First-principles data

Calculations on orthorhombic Ga1 Hf3 N1(130) in No. 63 (outermost layer Ga, subsurface Hf) with r2SCAN meta-GGA yield a direction-averaged surface stress (tensile positive) of 2.5 N/m.
Calculations on a sulfur vacancy defect in lisiguangite (BiCuPtS3) (site at 0.24 0.13 0.91, multiplicity 4, Wyckoff letter a) with r²SCAN with HSE06 band edges (remark: further charges may be stable) yield a number of unpaired spins in charge state 0 of 0.00, a number of unpaired spins in charge state -1 of 1 and a number of unpaired spins in charge state -2 of 0.00.
With HSE06 hybrid DFT, we obtain for defect chalcopyrite zinc gallium selenide(110) (outermost layer a half-occupied layer of GaSe2, subsurface Se, from the bulk band edges) an ionisation energy of 6.8 eV.
With r²SCAN with HSE06 band edges, we obtain for Y on Ba's site in BaMo4O8(PO4)2 in I-42m (remark: further charges may be stable) a PL FWHM (300 K, hole capture, initial charge 0) of 0.61 eV.
With HSE06 hybrid DFT, we obtain for the (10-1) surface of Rb3SmP2S8 in P21 (ending in Rb over S, from the bulk band edges) (remark: 4f levels left out) a CBM depth below vacuum of 1.7 eV.
Calculations on orthorhombic O14 P1 W4 in No. 19 with r2SCAN meta-GGA yield an E_form of -2.3 eV atom⁻¹.
Calculations on a random mixed crystal of ZnGaRhO4 in No. 227 with r2SCAN meta-GGA yield a volume per atom of 11 Å³/atom.
Calculations on a sulfur-on-chlorine substitution in triclinic C11H16Cl3N5Pd in No. 2 (2i position, fractional coordinates 0.05, 0.89, 0.79) with r²SCAN+rVV10 with HSE06 band edges yield a zero-phonon transition energy for hole capture by the q = -1 defect of 2.22 eV, a lattice reorganization energy λ (h⁺ capture, initial q = -1) of 0.30 eV, an average phonon energy for hole capture in charge state -1 of 92 meV, a ΔEb (classical, nonradiative hole capture, q = -1) of 3.05 eV, a peak photon energy emitted if hole capture by the -1 charge state is radiative of 1.92 eV and a PL FWHM (300 K, hole capture, initial charge -1) of 0.40 eV.
With r2SCAN meta-GGA, we obtain for a dilute P impurity in tetragonal dihafnium silicide (Hf2Si) in No. 140 (remark: it replaces Si; with a chemical potential of -2.37 eV for the replaced atom) a solution energy E_sol (elemental solute reference) of -3.34 eV.
Calculations on interstitial O in scheelite SrWO4 in I41/a with HSE06 hybrid DFT yield a (1+/0) thermodynamic transition level above the valence band edge of 1.11 eV, a donor ionization energy (1+/0) of 4.94 eV, an acceptor ionization energy (0/1-) of 3.25 eV, a (0/1-) thermodynamic transition level below the conduction band edge of 2.80 eV, a (1-/2-) thermodynamic transition level above the valence band edge of 3.39 eV and a (1-/2-) thermodynamic transition level below the conduction band edge of 2.66 eV.
Calculations on rhombohedral Fe3 Ge2 V2(10-11) in No. 160 (outermost layer Ge, subsurface Fe, V, Fe, Ge and Fe, from the bulk band edges) with HSE06 hybrid DFT yield a CBM depth below vacuum of 3.7 eV.
With r²SCAN+rVV10, we obtain for 1T-silicon ditelluride(10-11) in No. 164 (outermost layer Te, subsurface Si) a surface relaxation Δz of the outer Te atoms (relative to the slab center, outward positive) of 0.86 Å.